Simulation summary

- YAl$_{3}$N$_{4}$ (Cm), Pb$_{Al}$, an ordered alloy, on the 2a site with 4 N neighbours at a mean 1.96 Å: r²SCAN d$_{NN}$(Pb–N) at q = +1 2.17 angstrom, off-center displacement of Pb (charge state +1) 0.06 angstrom, d$_{NN}$(Pb–N) at q = -1 2.29 angstrom, off-center displacement of Pb (charge state -1) 0.09 angstrom, d$_{NN}$(Pb–N) at q = -2 2.38 angstrom, off-center displacement of Pb (charge state -2) 0.31 angstrom